C16 NiZr$_{2}$(110) (spin-restricted) was studied in r2SCAN, where its surface energy σ equals 2.01 J/m².